Computed values

formula & system & functional & remark & ¹⁷⁷Hf Fermi contact hyperfine interaction [MHz] & ¹⁷⁷Hf anisotropic hyperfine parameter b (A∥ = a + 2b) [MHz] \\
\hline
baddeleyite-type HfO$_{2}$ & defect pair of a Ba-on-Hf substitution and a Nb-on-Hf substitution, charge 0, spin 1/2, about C1 symmetry, nucleus: Hf with 7 O at 2.03 to 2.22 Å, 2.17 Å from the atom with the most spin & HSE & this charge is never the stable one; the isotropic part lacks core polarization & -9.73 & -0.54 \\